First-principles data

Crystal; Symmetry; Theory; Phonon free energy at 50 K [meV per atom]; Phonon free energy at 100 K [meV per atom]; Phonon free energy at 200 K [meV per atom]; Phonon free energy at 298 K [meV per atom]; Phonon free energy at 600 K [meV per atom]; Phonon free energy at 1000 K [meV per atom]
Sr3SbBO3; P63/mmc; r2SCAN meta-GGA; 62; 59; 43; 19; -92; -295
MgGa2Te2Se2; P1; r2SCAN+rVV10; 27; 22; -1; -35; -182; -437
Ca2AsI; R-3m; r2SCAN+rVV10; 24; 19; -5; -40; -191; -452
ethylenediammonium tetrachlorocadmate (C2H10CdCl4N2); P2_1/c; r2SCAN+rVV10; 206; 204; 195; 180; 114; -11
potassium dawsonite (KAl(CO3)(OH)2); -; r2SCAN meta-GGA; 140; 139; 132; 120; 55; -78
Bi2Mg4O9; P-3c1; r2SCAN meta-GGA; 68; 67; 59; 45; -34; -196
CaSn2O5; P-1; r2SCAN meta-GGA; 65; 64; 55; 38; -49; -220
BaLu2S4; Pnma; r2SCAN meta-GGA; 32; 28; 9; -21; -156; -393
FeGa2(PO4)3; C2; r2SCAN+U; 92; 91; 81; 66; -11; -164
zinc-blende GeSi; -; r2SCAN meta-GGA; 49; 47; 35; 13; -91; -287
YVOSe2; C2/m; r2SCAN meta-GGA; 39; 36; 20; -6; -128; -347
CoZrBr6; C2/c; r2SCAN+U+rVV10; 21; 15; -13; -51; -214; -490
iron(III) sulphate (Fe2(SO4)3); R-3; r2SCAN+U; 95; 94; 86; 71; -3; -151
FeBAs2O6; C2/c; r2SCAN+U+rVV10; 81; 79; 70; 55; -25; -184
Ba2SnSe3F2; Pnma; r2SCAN+rVV10; 26; 21; -2; -36; -184; -440
LaPdIn2; Cmcm; r2SCAN meta-GGA; 18; 11; -18; -59; -229; -515
Sr2SnSe3F2; Pnma; r2SCAN meta-GGA; 27; 23; 1; -32; -177; -428
Li2CrCl4; C2/m; r2SCAN+U; 33; 30; 12; -17; -146; -378
ThB4O8; C2/c; r2SCAN meta-GGA; 117; 117; 112; 104; 52; -65
rock-salt NaCl; Fm-3m; r2SCAN meta-GGA; 27; 23; 4; -28; -167; -411
orthorhombic-I zirconium(IV) oxide; -; r2SCAN meta-GGA; 70; 69; 62; 48; -30; -189
potassium orthogermanate (K4GeO4); P-1; r2SCAN meta-GGA; 48; 44; 28; 3; -113; -325
monoclinic lanthanum monosilicate; -; r2SCAN meta-GGA; 70; 68; 58; 40; -50; -224
aluminium nitride (AlN); R3m; r2SCAN meta-GGA; 99; 99; 96; 88; 36; -84